Compound	System	Method	Remark	Result
breaking of the Ge-H bond by aqueous OH⁻ in germanium modeled as the cluster Ge(GeH₃)₂F-H	3 further explicit waters, etchant at 1 mol/L, associative path	ωB97M-V/C-PCM//B3LYP-D4	this method missed its lab check	complexation free energy at 25 °C (reactant complex minus separated reactants) 43.5 kJ mol⁻¹; ΔG(separated reactants → TS1) for Ge-O formation with 2 H transfers at 25 °C 30.2 kJ mol⁻¹; Gibbs free energy of the first intermediate (adduct) relative to the separated reactants at 25 °C -15.0 kJ mol⁻¹; ΔG of the second intermediate vs. separated reactants (bond broken, new group bound to the center, 25 °C) 89.5 kJ mol⁻¹; G_rel of the 3rd TS (H transfer, T = 25 °C, zero at separated reactants) 87.3 kJ mol⁻¹; Gibbs free energy change from the separated reactants to the product complex at 25 °C -32.0 kJ mol⁻¹
the aqueous cleavage of the Si-N bond of Si(NH2)2(OH)-NHSiH3 (a cluster model of silicon nitride) by F⁻	3 further explicit waters, etchant at 1 mol/L, associative path	LC-ωPBE-D3(BJ)/SMD//B3LYP-D4	this method missed its lab check	complexation free energy at 25 °C (reactant complex minus separated reactants) 30.7 kJ mol⁻¹; G(TS1) − G(separated reactants) for Si–F formation at 25 °C 57.4 kJ mol⁻¹; Gibbs free energy of the first intermediate (adduct) relative to the separated reactants at 25 °C 44.5 kJ mol⁻¹; G_rel of the 2nd TS (H transfer, 25 °C, reference: reactants at infinite separation) 74.2 kJ mol⁻¹; G_rel of intermediate 2 (adduct, 25 °C, reference: reactants at infinite separation) 69.2 kJ mol⁻¹; G(TS3, Si-N breaking + H transfer) − G(separated reactants) at 25 °C 76.1 kJ mol⁻¹
Ga–O bond cleavage in Ga(OH)₂(H₂O)-OGa(OH)₂(H₂O) (Ga₂O₃ cluster model) by acetic acid in aqueous solution	3 further explicit waters, etchant at 1 mol/L, a path on which the metal first binds the new group	ωB97M-V/SMD//B3LYP-D4	this method missed its lab check; includes the metal's uptake of water; the metal may hold too few waters; forms with a further bridge, which can be much lower, were left out	complexation free energy at 25 °C (reactant complex minus separated reactants) -0.1 kJ mol⁻¹; first transition-state free energy with respect to infinitely separated reactants (gallium–oxygen bond formation and hydrogen transfer, 25 °C) 4.4 kJ mol⁻¹; ΔG(separated reactants → intermediate) at 25 °C, with the bond still intact and a new ligand other than water on the metal -22.6 kJ mol⁻¹; Gibbs energy of the Ga–O cleavage transition state (TS2) at 25 °C measured from the reactants at infinite separation 22.8 kJ mol⁻¹; Gibbs free energy change from the separated reactants to the product complex at 25 °C 1.0 kJ mol⁻¹
BF₂-OSi(OH)₃ + F⁻ reaction in water (B-O cleavage, borosilicate glass cluster model)	3 further explicit waters, etchant at 1 mol/L, associative path	PBE0-D3(BJ)/SMD//B3LYP-D4	this method missed its lab check	complexation free energy at 25 °C (reactant complex minus separated reactants) 10.8 kJ mol⁻¹; Gibbs free energy of the first intermediate (adduct) relative to the separated reactants at 25 °C -50.3 kJ mol⁻¹; G_rel of the 2nd TS (H transfer, 25 °C, reference: reactants at infinite separation) 25.3 kJ mol⁻¹; G_rel of intermediate 2 (adduct, 25 °C, reference: reactants at infinite separation) -3.2 kJ mol⁻¹; Gibbs energy of the third transition state relative to the separated reactants (B-F forms and B-O breaks, 25 °C) 61.3 kJ/mol; Gibbs free energy change from the separated reactants to the product complex at 25 °C -67.9 kJ mol⁻¹
Si-F bond breaking in Si(OH)₂F-F (etch species: OH⁻, solvent: water)	3 further explicit waters, etchant at 1 mol/L, associative path	r2SCAN-D4/SMD//B3LYP-D4	this method missed its lab check	complexation free energy at 25 °C (reactant complex minus separated reactants) -39.9 kJ mol⁻¹; first transition-state free energy with respect to infinitely separated reactants (silicon–oxygen bond formation and hydrogen transfer, 25 °C) 9.4 kJ mol⁻¹; G_rel of the intermediate (adduct, 25 °C, separated reactants as reference) -53.6 kJ mol⁻¹; Gibbs energy of the Si–F cleavage transition state (TS2) at 25 °C measured from the reactants at infinite separation -35.5 kJ mol⁻¹; Gibbs free energy change from the separated reactants to the product complex at 25 °C -56.6 kJ mol⁻¹
the aqueous cleavage of the Hf-O bond of Hf(OH)3-OZr(OH)3 (a cluster model of doped or mixed HfO2) by H2O2 (keeping its O-O bond)	3 further explicit waters, etchant at 1 mol/L, a path on which the metal first binds the new group	PBE0-D3(BJ)/SMD//B3LYP-D4	this method missed its lab check; includes the metal's uptake of water; the metal may hold too few waters; forms with a further bridge, which can be much lower, were left out	complexation free energy at 25 °C (reactant complex minus separated reactants) -29.9 kJ mol⁻¹; G(TS1) − G(separated reactants) for Hf–O formation at 25 °C -18.4 kJ mol⁻¹; relative free energy ΔG of IM1 at 25 °C (bond still intact, new ligand other than water at the metal centre, separated reactants taken as zero) -46.7 kJ mol⁻¹; G_rel of the 2nd TS (H transfer, 25 °C, reference: reactants at infinite separation) -48.2 kJ mol⁻¹; relative Gibbs energy ΔG of INT2 (bond uncleaved, incoming non-water group bound to the metal, 25 °C, separated reactants as zero) -50.0 kJ mol⁻¹; Gibbs free energy of the third transition state (Hf–O bond formation with 2 H transfers) relative to the separated reactants at 25 °C -39.3 kJ mol⁻¹
aqueous-phase hydrolysis of the Si-O linkage by H₃O⁺ in the Si(OSiH₃)₂(CH₃)-OSiH₃ cluster representing a low-κ organosilicate dielectric	3 further explicit waters, etchant at 1 mol/L, associative path	ωB97M-V/C-PCM//B3LYP-D4	this method missed its lab check; probably too high, as the hydronium must stay beside the bond	complexation free energy at 25 °C (reactant complex minus separated reactants) 48.9 kJ mol⁻¹; first transition-state free energy with respect to infinitely separated reactants (silicon–oxygen bond formation and hydrogen transfer, 25 °C) 99.9 kJ mol⁻¹; G_rel of the intermediate (adduct, 25 °C, separated reactants as reference) 86.1 kJ mol⁻¹; Gibbs energy of the Si–O cleavage transition state (TS2) at 25 °C measured from the reactants at infinite separation 90.1 kJ mol⁻¹; Gibbs free energy change from the separated reactants to the product complex at 25 °C 65.3 kJ mol⁻¹
the aqueous cleavage of the Si-N bond of Si(NH2)F2-N(SiH3)2 (a cluster model of silicon nitride) by HF	3 further explicit waters, etchant at 1 mol/L, associative path	ωB97M-V/C-PCM//B3LYP-D4	this method missed its lab check	complexation free energy at 25 °C (reactant complex minus separated reactants) 32.6 kJ mol⁻¹; ΔG(separated reactants → TS1) for Si-F formation with 4 H transfers at 25 °C 42.1 kJ mol⁻¹; Gibbs free energy of the first intermediate (adduct) relative to the separated reactants at 25 °C -27.0 kJ mol⁻¹; G(TS2) − ΣG(isolated reactants) for the Si–O bond-forming step at 25 °C -23.3 kJ mol⁻¹; G_rel of intermediate 2 (adduct, 25 °C, reference: reactants at infinite separation) -41.6 kJ mol⁻¹; G_rel of the 3rd TS (3 H transfers, T = 25 °C, separated reactants as reference) -2.5 kJ mol⁻¹